1. wurtzite AlN (P63mc), Cr on Al's site, charge +1, spin 1, about C3v symmetry, nucleus: N with 1 Cr at 1.89 Å and 3 Al at 1.93 Å, 1.89 Å from the atom with the most spin: PBEsol on HSE06 geometries isotropic hyperfine parameter A_iso of ¹⁴N -3.02 MHz, nitrogen-14 anisotropic hyperfine parameter (A∥ − a)/2 -0.96 MHz, ¹⁴N nuclear quadrupole coupling constant 0.75 MHz, spin density integrated over the atom's Voronoi cell 0.022 electrons